First-principles data

Q: What does r2SCAN meta-GGA give for orthorhombic GaLa3Si2 in Pnma, #62?
A: The average volume of lanthanum atoms by Bader partitioning is 26.2 Å3, the average volume of gallium atoms by Bader partitioning is 22.1 Å3 and the average volume of silicon atoms by Bader partitioning is 30.3 Å3.

Q: What does r2SCAN meta-GGA give for tetragonal Ga5LaSc4 in P4/mmm, #123?
A: The average volume of lanthanum atoms by Bader partitioning is 23.5 Å3, the average volume of scandium atoms by Bader partitioning is 12.4 Å3 and the average volume of gallium atoms by Bader partitioning is 25.6 Å3.

Task: estimate the r2SCAN+rVV10 result for DyHoNBr3 in C2/m (remark: 4f levels left out).
Answer: computed minimum vertical gap between the valence and conduction bands 2.55 eV

Task: estimate the r2SCAN meta-GGA result for monoclinic AgBa2Pd6Sb in C2/m, #12.
Answer: maximum ρλ over the transport axes 50.3 ×10⁻¹⁶ Ω m²

Q: What does r2SCAN + spin-orbit coupling give for triclinic C15H10F2O in P-1, #2?
A: The energy separation of the spin-split valence bands is 0.00 meV, the valence-band spin-splitting coefficient α is 0.00 eV Å, the conduction-electron spin splitting is 0.00 meV and the linear spin-splitting coefficient of the conduction band is 0.00 eV Å.

Q: What does r2SCAN + spin-orbit coupling give for triclinic C12H18Cl2N2PdS in P-1, #2?
A: The r2SCAN+SOC band gap is 2.30 eV.

Task: estimate the r2SCAN+rVV10 result for tetragonal AsBiCa2Cs2 in P4mm, #99.
Answer: mh (∥ ab) 1.6 mₑ and hole effective mass along the c axis 22 mₑ

Q: What does r2SCAN+rVV10 give for monoclinic CsI4Tl in P21/c, #14?
A: The Cs 5p orbital occupancy per atom is 6.0, the mean energy of the filled cesium 5p states measured from the valence band edge is -7.56 eV, the Tl 6s orbital occupancy per atom is 1.3, the mean energy of the filled thallium 6s states measured from the valence band edge is -6.19 eV, the Tl 6p orbital occupancy per atom is 1.6 and the I 5p orbital occupancy per atom is 5.3.